Computed values

Pd8 Te1 (I4/mmm, #139), +2% strain applied along the [001] axis
functional: DFT-PBEsol
lowest optical phonon frequency at Γ (imaginary shown as negative): 72.48 cm^-1